Within DFT-PBEsol, Co4HfZrSi4 [Cmmm, no. 65] is found to have a density of electronic states g(E) within roughly 0.2 eV on either side of the Fermi level of 0.543 states/eV per atom.
PdCoGe4 [R-3m] (at 10 GPa) was studied in DFT-PBEsol, where its density of electronic states g(E) within roughly 0.2 eV on either side of the Fermi level equals 0.282 states/eV per atom.
Pd4Ni3 [R-3m, no. 166] (+3% (0001) biaxial strain) was studied in r2SCAN+rVV10, where its density of electronic states g(E) within roughly 0.2 eV on either side of the Fermi level equals 0.893 states/eV per atom, its degree of spin polarisation around E_F equals -68.73 % and its largest local magnetic moment (spin contribution) equals 1.147 μB.
Within DFT (LDA), FeNiB2 [Pmn21, no. 31] (+2% (001) biaxial strain) (remark: doubtful) is found to have a density of electronic states g(E) within roughly 0.2 eV on either side of the Fermi level of 0.306 states/eV per atom.
Within MS2, Ga3N2Sb [P3m1, no. 156] (+2.25% (0001) biaxial strain) (remark: doubtful: the k-mesh, or the interpolation on it, may be too coarse) is found to have a density of electronic states g(E) within roughly 0.2 eV on either side of the Fermi level of 0.186 states/eV per atom.
Within DFT-PBEsol, ScZrGa2 [Pmmm, no. 47] is found to have a density of electronic states g(E) within roughly 0.2 eV on either side of the Fermi level of 0.796 states/eV per atom and a mean carrier speed at the Fermi energy of 3.424 10⁵ m/s.
Within DFT (r2SCAN), Ti3Pd3GeSi2 [P-62m, no. 189] is found to have a density of electronic states g(E) within roughly 0.2 eV on either side of the Fermi level of 0.487 states/eV per atom.
Ta6CN2 [P312] (-1.6% biaxial strain in the (10-10) plane) was studied in DFT-PBE, where its density of electronic states g(E) within roughly 0.2 eV on either side of the Fermi level equals 0.301 states/eV per atom, its energy difference ΔE with respect to the unstrained lattice equals 12.50 meV/atom and its direction-averaged in-plane stress σ_ip (positive for tension) equals -9.220 GPa.